Computed values

PET-OMat-S (machine-learned potential) run on Hf₂Ir₂Co₂InSn (P4̄m2) finished: formation energy = -0.46 eV/atom
GGA-PBEsol run on HgRhSi₂ (P4/nmm) finished: formation energy = -0.22 eV/atom
r²SCAN run on Ni₂In₅ (C2/m) (remark: doubtful: it includes the strain energy of another functional's geometry) finished: formation energy = 0.07 eV/atom
LDA run on RbAlS2 (Immm) finished: formation energy = -1.37 eV/atom
r²SCAN+rVV10 run on SrPd₂GaAl (I4̄m2) (remark: doubtful: it includes the strain energy of another functional's geometry) finished: formation energy = -0.70 eV/atom
HSE06 run on Cu5Hg (Cmmm) finished: formation energy = 0.03 eV/atom
LDA run on Ga4AlBP6 (P3m1) finished: formation energy = -0.29 eV/atom
GAM run on Ga4Al4P5As3 (Pmm2) finished: formation energy = -0.13 eV/atom
rSCAN run on Ir₂Ni₄In₂C (P4/mmm) (remark: doubtful: it includes the strain energy of another functional's geometry) finished: formation energy = -0.11 eV/atom
MACE-MPA-0 (machine-learned potential) run on UPd₂Sn₂ (I4/mmm) (remark: doubtful: it relaxed to a cell whose proportions differ from the given one's by over 8%) finished: formation energy = -0.30 eV/atom
optB86b-vdW run on Zr₂B₃ (Cmcm) (remark: doubtful: it includes the strain energy of another functional's geometry) finished: formation energy = -0.93 eV/atom
GGA-PBEsol run on ZrPo (P6₃/mmc) finished: formation energy = -0.31 eV/atom
r²SCAN-L run on NbAg (P4/mmm) finished: formation energy = 0.31 eV/atom
r²SCAN+rVV10 run on Pt₄Cd₃Al (I4/mmm) finished: formation energy = -0.55 eV/atom
GGA-PBEsol run on BaAu₃Ga (I4mm) finished: formation energy = -0.54 eV/atom
HSE06+D3(BJ) run on BaAsTe₂F (C2/m) finished: formation energy = -1.57 eV/atom